Simulation summary

r2SCAN run on ScHf₄N₅ [R-3m], dilute Ti impurity finished: solution energy of Ti = -2.13 eV, dissolution energy of titanium at saturation = 0.00 eV, misfit volume of Ti = -3.3 Å³
r2SCAN run on CoNi₃Si₄ [Pm], dilute Ti impurity finished: solution energy of Ti = 0.31 eV, dissolution energy of titanium at saturation = 2.18 eV, misfit volume of Ti = 3.5 Å³